DFT results

## Hf3Rh2Cu (space group P4/mmm), on the lattice of Hf3Co2Cu
HSE06 results
theoretical Eg: 0.00 eV

## Al5P3Sb2 (space group R3m), -4.5% biaxial strain in the (10-10) plane
r2SCAN results
theoretical Eg: 0.00 eV

## CsRbBr2F2 (space group I4mm), at 4 GPa
HSE06 results
theoretical Eg: 3.84 eV

## MoCo (space group P4/mmm)
HSE12s results
theoretical Eg: 0.00 eV

## Sn3GeO8 (space group Cmmm)
HISS+SOC results
theoretical Eg: 4.42 eV

## Mg2Cd3SeTe4 (space group R3m), +2.4% biaxial strain in the (10-10) plane, other dimensions held
vdW-DF2 results
theoretical Eg: 0.39 eV

## MnCo2Sn3 (space group Cmmm), +1% biaxial strain in the (100) plane
PBEsol results
theoretical Eg: 0.00 eV

## RbHgAuS2 (space group Cmme)
HSE06 results
theoretical Eg: 2.25 eV